Computed values

Task: estimate the r²SCAN result for Ba2SrV2O8 [P21/m].
Answer: net magnetization 0.00 Bohr magnetons per atom

Task: estimate the r²SCAN+rVV10 result for TaCS [P-3m1].
Answer: net magnetization 0.00 Bohr magnetons per atom

Q: What does r²SCAN+U give for Ti2La2O7 [#139]?
A: The net magnetization is 0.00 Bohr magnetons per atom.

Q: What does r²SCAN give for filled skutterudite Ru4CeSb12?
A: The net magnetization is 0.00 Bohr magnetons per atom.